Calculated properties

formula, symmetry, system, method, remark, result, lab value
Na2YBiTe3Se, Pm, (010) in-plane biaxial strain of -1%, HISS, -, computed E_gap 2.30 eV, -
Ba2NiAuAs2, P-6m2, -, DFT (PBEsol), -, B0 64 GPa, -
tetragonal Pt2Si, -, -1% uniaxial deformation along [001], r2SCAN meta-GGA, -, computed E_gap 0.00 eV, -
HgZn3SeTe3, Pmm2, -, PET-OMat-S (machine-learned potential), -, enthalpy of formation -0.42 eV/atom, -
1T-PtS2, P-3m1, -, HSE06+D3, -, lowest Γ-point phonon frequency excluding acoustic modes (imaginary reported as negative) 327.9 cm-1, -
VTiTaC3, C2, -, HSE06 hybrid DFT, -, density of states within about 0.4 eV of the Fermi energy 0.293 states/eV per atom, -
TiTaPd2Si2, Amm2, at the lattice parameters of TiTaNi2Si2, r2SCAN meta-GGA, -, lowest Γ-point phonon frequency excluding acoustic modes (imaginary reported as negative) 114.3 cm-1, -
Ca2CuNiIn4, Amm2, -, r2SCAN meta-GGA, -, lowest Γ-point phonon frequency excluding acoustic modes (imaginary reported as negative) 73.91 cm-1, -
NaVOBr3Cl, P1, -, rVV10, doubtful, mh* (harmonic average over directions) 1.701 m_e, -
MgCdHgSe3, Cm, -, DFT-LDA, -, mh* (harmonic average over directions) 0.165 m_e, -
Sc3SiC, Pm-3m, -, DFT (PBEsol), -, density of states within about 0.4 eV of the Fermi energy 0.429 states/eV per atom; Voigt–Reuss–Hill shear modulus 92.93 GPa; isotropic Young's modulus in the Voigt–Reuss–Hill (VRH) scheme 219.9 GPa; frequency of the highest optical mode at Γ in the computed cell 593.3 cm-1; Poisson's ratio (Voigt–Reuss–Hill average) 0.183; longitudinal sound speed in the polycrystalline material 8.326 km s⁻¹, -
Ti3ZnN, Pm-3m, -, HSE06 hybrid DFT, -, computed E_gap 0.00 eV, -
Rh3Sn, Pm-3m, -, HSE06 hybrid DFT, doubtful: it includes the strain energy of another functional's geometry, structural energy difference relative to the P63/mmc form 14.31 meV per atom, -
cubic diamond (C), -, "[001], [110] shear strain component = +1.12%", r2SCAN+D3(BJ)-ATM, -, lowest Γ-point phonon frequency excluding acoustic modes (imaginary reported as negative) 1313 cm-1; ε∞ (isotropic average) 5.785; direction-averaged n(0) 2.405, "unstrained C (diamond, Fd-3m): electronic permittivity = 5.7 (square of refractive index), refractive index = 2.4195 (at 589 nm)"
Ba4CaTe5, I4/mmm, at the lattice parameters of Sr4CaTe5, HSE06 hybrid DFT, -, lowest Γ-point phonon frequency excluding acoustic modes (imaginary reported as negative) 23.94 cm-1, -
La2Ni2AlSi, P4mm, -, HSE06 hybrid DFT, -, C33 52.89 GPa; C44 16.56 GPa; Poisson's ratio (Voigt–Reuss–Hill average) 0.313; longitudinal sound speed in the polycrystalline material 3.817 km s⁻¹; transverse sound velocity vt of the polycrystalline aggregate 1.993 km s⁻¹; Debye temperature from elastic constants 240.6 K, -
CrRu5, Cmmm, -, r2SCAN meta-GGA, -, lowest Γ-point phonon frequency excluding acoustic modes (imaginary reported as negative) 109.9 cm-1, -
MgIn2Se2Te2, C2, -, AM05, -, cell volume per atom 32.2 Å3/atom, -
AlInSiS, Cc, -, PET-MAD-S 1.6 (machine-learned potential), -, Voigt–Reuss–Hill shear modulus 27.56 GPa; isotropic Young's modulus in the Voigt–Reuss–Hill (VRH) scheme 71.77 GPa; frequency of the highest optical mode at Γ in the computed cell 468.0 cm-1; enthalpy of mixing ΔH_mix from the I-42d end members Al2SiS and In2SiS -1.444 meV per atom; Poisson's ratio (Voigt–Reuss–Hill average) 0.302; longitudinal sound speed in the polycrystalline material 5.293 km s⁻¹, -
ZnV2O6, C2, -0.75% biaxial strain in the (100) plane, DFT (PBEsol), doubtful, average in-plane stress (tensile positive) -0.935 GPa, -
Al2NP, P3m1, (0001) in-plane biaxial strain of +0.5%, r2SCANh, -, computed E_gap 0.80 eV, -
NiCu2, I4/mmm, -2.4% uniaxial deformation along [110], MEAM (force field), -, elastic strain energy 1.958 meV per atom; uniaxial stress (tension positive) -2.216 GPa, -
LiTaPtZn, F-43m, -, DFT (PBEsol), -, conduction-band effective mass 0.33 m_e, -
Mg2ZrCu, P4/mmm, -, SevenNet-0 (machine-learned potential), doubtful: it relaxed to a cell whose proportions differ from the given one's by over 8%, B0 67 GPa, -